DFT results

the aqueous Ge–Sn cleavage intermediate of GeH2(OH)-SnH3 (cluster model for GeSn) with OH⁻ as the attacking species (3 further explicit waters, etchant at 1 mol/L, direct path with no adduct; at this point: with the bond broken and a new group on the center) was studied in B3LYP-D4/C-PCM, where its d(Ge–Sn) for the bond to the leaving group equals 4.312 angstrom.

Within DFT-r2SCAN, an In atom (with a share of the trapped electrons; neighbours O at 2.29, 2.41 and 2.50 Å; nearest metal Zn at 3.04 Å; 2.51 Å from the defect) at interstitial H (charge -1; as a hydroxyl; nearest metals In at 2.5 Å, In at 2.7 Å, Zn at 2.8 Å, In at 2.8 Å and In at 3.1 Å) in reduced-density amorphous InGaZnO4 (ρ = 5.24 g cm⁻³) (remark: a learned potential made the glass; metals trap two of the electrons, and in HSE06 such forms are almost never as stable as charge +1; includes a lasting rearrangement of the glass) is found to have a gain ΔNs in sphere-integrated s-state occupation, referenced to the same atom in the defect-free system of 0.40.

Within HISS + one-dimensional multiphonon theory with HSE06 coupling, substitutional N on the O site in monoclinic Ga2O3 (O site in a shell of 3 Ga, mean radius 1.91 Å, charge states +2 and +1 with net moments of 1 μB and 0 μB respectively, the +1 state being metastable) (remark: other routes probably dominate; such values missed their lab check badly, and real capture can be far faster) is found to have a direct multiphonon electron capture cross-section at 300 K, charge state +2 of 3.6e-16 cm².

Within DFT-PBEsol, polar o-HfO2 with 3.12% of the cations replaced by Ba and 1.56% of the O sites left vacant as compensation ((001) film, equibiaxial strain +2%, one SQS realization, cell contents Hf31BaO63) (remark: not checked against measurements) is found to have a mean strain-clamped static permittivity, electronic plus ionic of 25.6, an out-of-plane static relative permittivity of the film, strain-clamped of 25.9, a mean electronic dielectric constant of 5.09, a static dielectric constant along the long a axis at fixed strain of 22.2, a static dielectric constant along b at fixed strain of 28.6 and a static k value along the polar c axis at fixed strain of 25.9.